DFT results

Within HSE06 hybrid DFT, a Zn substitutional on Zr (Zn_Zr) in monoclinic ZrO₂ (remark: this charge state isn't settled) is found to have a distance from the Zn atom to its nearest neighbour, O (charge +2) of 1.96 Å, a displacement of the Zn atom from the lattice site (charge +2) of 0.81 Å, a distance from the Zn atom to its nearest neighbour, O (charge +1) of 2.01 Å, a displacement of the Zn atom from the lattice site (charge +1) of 0.54 Å, a distance from the Zn atom to its nearest neighbour, O (charge 0) of 2.00 Å and a displacement of the Zn atom from the lattice site (charge 0) of 0.31 Å.